| crystal | method | remark | result | observed |
|---|---|---|---|---|
| Si (100) [Fd-3m] grown on Ba2NF (10-14) [R-3m] | r2SCAN+rVV10 with HSE06 band edges | - | ΔE_v (film relative to the substrate) 0.30 eV; ΔE_c (film relative to the substrate) -0.42 eV | - |
| InAs (111)A [F-43m] grown on AlSb (111)B [F-43m], coincidence cell 3 | DFT-HSE06 | not checked against measurements | ΔE_v (film relative to the substrate) -0.21 eV; ΔE_c (film relative to the substrate) -1.48 eV | the interface of AlSb with InAs: valence band offset 0.18 eV (AlSb's edge is the higher, (001) face), conduction band offset 1.35 eV (AlSb's edge is the higher, InAs Gamma minimum to AlSb X minima) |
| InGaSb2 (001) [P-4m2] [zincblende (100)] grown on PbTiO3 (100) [P4mm] | r2SCAN+rVV10 with HSE06 band edges | - | ΔE_v (film relative to the substrate) 2.68 eV; ΔE_c (film relative to the substrate) -0.07 eV | - |
| P21/c Bi2O3(010) on C2/c GdNbO4(010) | r2SCAN+rVV10 with HSE06 band edges | 4f levels left out | ΔE_v (film relative to the substrate) 1.64 eV | - |
| Si (111) [Fd-3m] grown on SiO2 (101) [P4_12_12] | r2SCAN+rVV10 with HSE06 band edges | - | ΔE_v (film relative to the substrate) 4.17 eV; ΔE_c (film relative to the substrate) -2.27 eV | the interface of Si with SiO2 (amorphous): conduction band offset 3.25 eV (SiO2's edge is the higher, film, oxide thermally grown on polished monocrystalline Si, Fowler-Nordheim tunnelling); the interface of SiO2 with Si: valence band offset 4.5 eV (Si's edge is the higher, thermally grown non-crystalline SiO2 on crystalline Si) |
| BeO (10-10) [P6_3mc] grown on PbSe (100) [Fm-3m] | r2SCAN+rVV10 with HSE06 band edges | - | ΔE_v (film relative to the substrate) -3.76 eV | - |
| F-43m CdS(110) on F-43m GaAs(110) | DFT-HSE06 | - | ΔE_v (film relative to the substrate) -1.42 eV | - |
| Pbca HfO2(001) on P63mc CdS(11-20) | r2SCAN+rVV10 with HSE06 band edges | - | ΔE_v (film relative to the substrate) -1.67 eV; ΔE_c (film relative to the substrate) 2.15 eV | - |
| LuN (100) [Fm-3m] grown on AcBr3 (11-20) [P6_3/m] | r2SCAN+rVV10 with HSE06 band edges | - | ΔE_v (film relative to the substrate) 4.04 eV; ΔE_c (film relative to the substrate) 0.17 eV | - |
| I4/mmm SnF4(001) on C2/m Al2O3(100) | r2SCAN+rVV10 with HSE06 band edges | - | ΔE_v (film relative to the substrate) -4.67 eV; ΔE_c (film relative to the substrate) -5.77 eV | - |
| BaTiO3 (100) [Amm2] grown on PbTiO3 (100) [Pm-3m] | r2SCAN+rVV10 with HSE06 band edges | - | ΔE_v (film relative to the substrate) -0.64 eV; ΔE_c (film relative to the substrate) 0.17 eV | - |
| R-3 ZnPdF6(0001) on Fd-3m Si(111) | r2SCAN+rVV10 with HSE06 band edges | - | ΔE_v (film relative to the substrate) -2.59 eV; ΔE_c (film relative to the substrate) 0.20 eV | - |
| P63/mmc BN(0001) on Pmc21 InGaN2(010) [wurtzite (10-10)] | r2SCAN+rVV10 with HSE06 band edges | - | ΔE_v (film relative to the substrate) -0.50 eV; ΔE_c (film relative to the substrate) 3.43 eV | - |
| Ba2PbO4 (001) [I4/mmm] grown on GeO2 (100) [P4_2/mnm] | r2SCAN+rVV10 with HSE06 band edges | - | ΔE_v (film relative to the substrate) 3.08 eV; ΔE_c (film relative to the substrate) 1.74 eV | - |
| P-421m BaSe3(001) on I-42m NiSi3P4(100) | r2SCAN+rVV10 with HSE06 band edges | - | ΔE_v (film relative to the substrate) -1.23 eV; ΔE_c (film relative to the substrate) -0.28 eV | - |
| CaH2 (100) [Pnma] grown on CdS (11-20) [P6_3mc] | r2SCAN+rVV10 with HSE06 band edges | - | ΔE_v (film relative to the substrate) -0.05 eV; ΔE_c (film relative to the substrate) 1.89 eV | - |